Computed values

At the rev-vdW-DF2 with spin-orbit coupling level, a bilayer of α-In2Se3-type Ga2Se3 (fourfold side down) on α-In2Se3-type Ga2Se3 (fourfold side up) in AcBbA BaAcB stacking (stacking order: bottom → top, anions: uppercase) (remark: not checked against measurements) shows a valence band maximum at 0.29 of the way from Γ to M relative to the upper vacuum level of -6.160 eV, a fraction of the VBM state localized on layer 1 from the bottom of 50 %, a fraction of the VBM state localized on layer 2 from the bottom of 50 %, a vacuum-aligned CBM at the Gamma point (top-side vacuum reference) of -5.462 eV, a layer-resolved CBM weight (layer 1, numbered bottom to top) of 50 % and a layer-resolved CBM weight (layer 2, numbered bottom to top) of 50 %. At the rev-vdW-DF2 with spin-orbit coupling level, a 3-layer stack of MoSi2N4 in AbBcBbA CaAbAaC AbBcBbA stacking (stacking order: bottom → top, anions: uppercase) (remark: not checked against measurements) shows a zone-center VBM energy with the top-side vacuum level set to zero of -5.411 eV, a fraction of the VBM state localized on layer 1 from the bottom of 6 %, a fraction of the VBM state localized on layer 2 from the bottom of 88 %, a fraction of the VBM state localized on layer 3 from the bottom of 6 %, an energy of the conduction band bottom at K with the top-side vacuum level set to zero of -3.836 eV and a layer-resolved CBM weight (layer 1, numbered bottom to top) of 50 %. At the r²SCAN+rVV10 level, 2L WS2 (3R, AbA/BcB) (biaxially strained by +2%, stacking written from the bottom layer up, anion sites capitalized) (remark: not checked against measurements) shows a zone-center VBM energy with the top-side vacuum level set to zero of -5.428 eV, a fraction of the VBM state localized on layer 1 from the bottom of 46 %, a fraction of the VBM state localized on layer 2 from the bottom of 54 %, an energy of the conduction band bottom at K with the top-side vacuum level set to zero of -4.412 eV, a layer-resolved CBM weight (layer 1, numbered bottom to top) of 100 % and a layer-resolved CBM weight (layer 2, numbered bottom to top) of 0.00 %. At the rev-vdW-DF2 with spin-orbit coupling level, a 5-layer stack of BN in Ab Bc Cb Bc Ab stacking (stacking order: bottom → top, anions: uppercase) (remark: not checked against measurements) shows an energy of the valence band top at K measured from the vacuum level above of -6.038 eV, a fraction of the VBM state localized on layer 1 from the bottom of 50 %, a fraction of the VBM state localized on layer 2 from the bottom of 0.00 %, a fraction of the VBM state localized on layer 3 from the bottom of 0.00 %, a fraction of the VBM state localized on layer 4 from the bottom of 0.00 % and a fraction of the VBM state localized on layer 5 from the bottom of 50 %. According to r²SCAN+rVV10, monolayer SnSe (SnS type) (with +2% strain applied along zigzag at constant armchair lattice parameter, initialized polar and then relaxed) (remark: not checked against measurements) has a valence band maximum relative to the vacuum above (at 0.78 of the way from Γ to X) of -4.767 eV and a conduction band minimum relative to the vacuum above (at 0.80 of the way from Γ to X) of -3.270 eV. At the optB86b-vdW level, the WSe2 (bottom)/MoSSe (top) bilayer with stacking sequence AbA CbC and Se-Mo-S planes in ascending order (site letters run upward, cations lowercase and anions uppercase, layers constrained to equal in-plane lattice constants) (remark: not checked against measurements) shows a valence band edge referenced to the upper vacuum level of -5.996 eV and an E_CBM w.r.t. the vacuum above the top surface of -4.704 eV. At the rev-vdW-DF2 level, an antiparallel bilayer of MoSe2 in AbA BaB stacking (stacking order: bottom → top, anions: uppercase) (remark: not checked against measurements) shows a valence band edge referenced to the upper vacuum level of -5.366 eV and an E_CBM w.r.t. the vacuum above the top surface of -4.198 eV. According to LDA, a 3-layer stack of GaS in AbbA BaaB AbbA stacking (stacking order: bottom → top, anions: uppercase) (remark: not checked against measurements) has a valence band edge referenced to the upper vacuum level of -5.922 eV and an E_CBM w.r.t. the vacuum above the top surface of -4.186 eV. At the LDA level, an NbOI2-type monolayer of NbOBr2 (at -2% biaxial strain, relaxed from a polar start) (remark: not checked against measurements; it has no polar well) shows a valence band edge referenced to the upper vacuum level of -5.842 eV and an E_CBM w.r.t. the vacuum above the top surface of -5.168 eV. According to rev-vdW-DF2, a 4-layer stack of InSe in AbbA BccB CbbC AccA stacking (stacking order: bottom → top, anions: uppercase) (remark: not checked against measurements) has a valence band edge referenced to the upper vacuum level of -5.638 eV and an E_CBM w.r.t. the vacuum above the top surface of -5.033 eV. At the optB86b-vdW level, a bilayer of α-In2Se3-type In2S3 (fourfold side down) in AbBcA BaAcB stacking (sites lettered from the bottom, anions in capitals) (remark: not checked against measurements; rough, as the gap is nearly or fully closed; a layer's own planes slip at some shifts, so it may keep its form only by symmetry) shows a valence band edge referenced to the upper vacuum level of -7.159 eV and an E_CBM w.r.t. the vacuum above the top surface of -7.149 eV. At the r²SCAN+rVV10 level, single-layer MoSe2 capped with one H-WSTe layer (Te-W-S, S outermost) in AbA-CaC stacking order (site letters run upward, cations lowercase and anions uppercase, layers constrained to equal in-plane lattice constants) (remark: not checked against measurements) shows a zone-center VBM energy with the top-side vacuum level set to zero of -5.943 eV, a fraction of the VBM state localized on layer 1 from the bottom of 2 %, a fraction of the VBM state localized on layer 2 from the bottom of 98 %, an energy of the conduction band bottom at K with the top-side vacuum level set to zero of -5.401 eV, a layer-resolved CBM weight (layer 1, numbered bottom to top) of 100 % and a layer-resolved CBM weight (layer 2, numbered bottom to top) of 0.00 %. According to LDA, 2L MoS2 (3R, AbA/BcB) (biaxially strained by +4%, stacking written from the bottom layer up, anion sites capitalized) (remark: not checked against measurements) has a valence band edge referenced to the upper vacuum level of -5.412 eV and an E_CBM w.r.t. the vacuum above the top surface of -5.049 eV. According to LDA, HfS2 on ZrS2 (antiparallel heterobilayer, AbC AcB stacking) (site letters run upward, cations lowercase and anions uppercase, layers constrained to equal in-plane lattice constants) (remark: not checked against measurements) has a valence band edge referenced to the upper vacuum level of -6.357 eV and an E_CBM w.r.t. the vacuum above the top surface of -5.504 eV. According to LDA, a bilayer of H-WSTe (Te-W-S from the bottom) on WSe2 in AbA CbC stacking (sites lettered from the bottom, anions in capitals, strained to a common lattice) (remark: not checked against measurements) has a valence band edge referenced to the upper vacuum level of -6.045 eV and an E_CBM w.r.t. the vacuum above the top surface of -4.989 eV. At the rev-vdW-DF2 with spin-orbit coupling level, one layer of GaS placed on one layer of In2Se3 in its polar α phase ((2×2)/(√3×√3)R30° supercell, polar layer strained to match, polarization pointing toward GaS on its tetrahedral side) (remark: not checked against measurements) shows a valence band maximum relative to the vacuum above (at 0.53 of the way from Γ to K in the supercell's folded zone) of -5.417 eV, a fraction of the VBM state localized on layer 1 from the bottom of 100 %, a fraction of the VBM state localized on layer 2 from the bottom of 0.00 %, a conduction band edge E_c at the supercell Γ point with respect to the vacuum above the slab of -4.748 eV, a layer-resolved CBM weight (layer 1, numbered bottom to top) of 87 % and a layer-resolved CBM weight (layer 2, numbered bottom to top) of 13 %. According to HSE06 on r²SCAN+rVV10 geometries, few-layer H-MoTe2 (3 layers, AbA BaB AbA stacking order) (stacking order: bottom → top, anions: uppercase) (remark: not checked against measurements) has an energy of the valence band top at K measured from the vacuum level above of -5.150 eV, a fraction of the VBM state localized on layer 1 from the bottom of 28 %, a fraction of the VBM state localized on layer 2 from the bottom of 44 %, a fraction of the VBM state localized on layer 3 from the bottom of 28 %, an E_CBM at wave vector 0.60 × ΓK w.r.t. the vacuum above the top surface of -3.790 eV and a layer-resolved CBM weight (layer 1, numbered bottom to top) of 25 %. According to rev-vdW-DF2, a parallel bilayer of CdI2-type PbCl2 on InSe in AbbA CaB stacking (sites lettered from the bottom, anions in capitals, strained to a common lattice) (remark: not checked against measurements) has a valence band edge referenced to the upper vacuum level of -6.026 eV and an E_CBM w.r.t. the vacuum above the top surface of -4.819 eV. According to r²SCAN+rVV10, a van der Waals heterostructure of monolayer MoSe2 on polar monolayer In2S3 (α-In2Se3 structure) ((2×2)/(√3×√3)R30° supercell, polar layer strained to match, polarization pointing away from MoSe2 on its octahedral side) (remark: not checked against measurements; rough, as the gap is nearly or fully closed) has a valence band maximum relative to the vacuum above (at K in the supercell's folded zone) of -5.583 eV, a fraction of the VBM state localized on layer 1 from the bottom of 0.00 %, a fraction of the VBM state localized on layer 2 from the bottom of 100 %, a conduction band edge E_c at the supercell Γ point with respect to the vacuum above the slab of -5.440 eV, a layer-resolved CBM weight (layer 1, numbered bottom to top) of 79 % and a layer-resolved CBM weight (layer 2, numbered bottom to top) of 21 %. At the rev-vdW-DF2 level, an AbBcA BaCcB-stacked α-In2Se3 bilayer with the fourfold-coordinated sides facing outward (stacking order: bottom → top, anions: uppercase) (remark: not checked against measurements; a layer's own planes slip at some shifts, so it may keep its form only by symmetry) shows a valence band edge referenced to the upper vacuum level of -5.242 eV and an E_CBM w.r.t. the vacuum above the top surface of -4.754 eV. At the r²SCAN+rVV10 level, monolayer WS2 on a polar monolayer of CuInP2Se6 (2×2 on 1×1 cells, the polar layer strained to fit, the polar layer's dipole towards WS2, which lies on its side with the Cu) (remark: not checked against measurements) shows a valence band maximum relative to the vacuum above (at Γ in the supercell's folded zone) of -5.594 eV, a fraction of the VBM state localized on layer 1 from the bottom of 100 %, a fraction of the VBM state localized on layer 2 from the bottom of 0.00 %, a conduction band edge E_c at the supercell Γ point with respect to the vacuum above the slab of -4.025 eV, a layer-resolved CBM weight (layer 1, numbered bottom to top) of 97 % and a layer-resolved CBM weight (layer 2, numbered bottom to top) of 3 %. According to HSE06 on r²SCAN+rVV10 geometries, an antiparallel bilayer of MoSe2 on WSe2 in AbA BaB stacking (sites lettered from the bottom, anions in capitals, strained to a common lattice) (remark: not checked against measurements) has a zone-center VBM energy with the top-side vacuum level set to zero of -5.502 eV, a fraction of the VBM state localized on layer 1 from the bottom of 60 %, a fraction of the VBM state localized on layer 2 from the bottom of 40 %, an energy of the conduction band bottom at K with the top-side vacuum level set to zero of -3.808 eV, a layer-resolved CBM weight (layer 1, numbered bottom to top) of 0.00 % and a layer-resolved CBM weight (layer 2, numbered bottom to top) of 100 %. At the r²SCAN+rVV10 level, a bilayer of α-In2Se3-type Ga2S3 (fourfold side up) on α-In2Se3-type Ga2S3 (fourfold side down) in AbBcA CaBbC stacking (stacking order: bottom → top, anions: uppercase) (remark: not checked against measurements) shows a valence band maximum at 0.31 of the way from Γ to M relative to the upper vacuum level of -5.541 eV, a fraction of the VBM state localized on layer 1 from the bottom of 50 %, a fraction of the VBM state localized on layer 2 from the bottom of 50 %, an E_C(M) − E_vac,top of -3.528 eV, a layer-resolved CBM weight (layer 1, numbered bottom to top) of 50 % and a layer-resolved CBM weight (layer 2, numbered bottom to top) of 50 %. According to r²SCAN+rVV10, a stack of 5 WSe2 monolayers arranged AbA, BcB, CaC, AbA, BcB from bottom to top (stacking order: bottom → top, anions: uppercase) (remark: not checked against measurements) has a zone-center VBM energy with the top-side vacuum level set to zero of -5.143 eV, a fraction of the VBM state localized on layer 1 from the bottom of 1 %, a fraction of the VBM state localized on layer 2 from the bottom of 8 %, a fraction of the VBM state localized on layer 3 from the bottom of 30 %, a fraction of the VBM state localized on layer 4 from the bottom of 45 % and a fraction of the VBM state localized on layer 5 from the bottom of 16 %.